First-principles data

Ni$_5$PdGa$_2$ (space group Pbam) by r²SCAN -> distance between the nearest nickel and gallium atoms 2.47 Å, nearest-neighbour spacing d(Ni–Ni) 2.49 Å, distance between the nearest nickel and palladium atoms 2.56 Å
Pt$_9$Sn$_2$Sb (space group P4/mmm) by r²SCAN -> unscreened intraband plasma energy 2.60 eV, minimum Drude plasma frequency over polarization directions 2.23 eV, energy of the lowest plasmon mode 22.31 eV, fraction of incident sunlight absorbed by an opaque specimen 45 %, luminous transmittance T$_{lum}$ for a 10 nm thin film 10 %, width of the photon-energy range with hyperbolic dispersion 0.00 eV
Mg$_2$Pd$_5$Pt$_5$ (space group C2/m) by r²SCAN -> ratio of absorption cross-section to particle volume for a small sphere suspended in water at wavelengths of 400 to 700 nm 16 μm²/μm³, ratio of absorption cross-section to particle volume for a small sphere suspended in water at wavelengths of 700 to 1350 nm 3.2 μm²/μm³
Sc4AgAl12 (space group Im-3m) by r²SCAN -> ratio of absorption cross-section to particle volume for a small sphere suspended in water at wavelengths of 400 to 700 nm 12 μm²/μm³, ratio of absorption cross-section to particle volume for a small sphere suspended in water at wavelengths of 700 to 1350 nm 3.9 μm²/μm³
MgZrZn$_6$ (space group Amm2) by r²SCAN -> Bader partial charge averaged over Mg sites 1.57 e, Bader partial charge averaged over Zr sites 1.28 e, Bader partial charge averaged over Zn sites -0.47 e
BiB4O6(OH)3 (space group P-1) by r2SCAN+rVV10 -> VB1–VB2 splitting 0.11 eV
La5AlTe4 (space group I4/m) by r2SCAN+rVV10 -> number of 5s electrons per tellurium atom in filled states 1.6, mean energy of the filled tellurium 5s states measured from the Fermi level -12.04 eV, number of 5p electrons per tellurium atom in filled states 4.4, mean energy of the filled tellurium 5p states measured from the Fermi level -3.77 eV
Y$_2$Rh$_2$Zn (space group C2/c) by r²SCAN -> ΔE$_f$ -0.79 eV atom⁻¹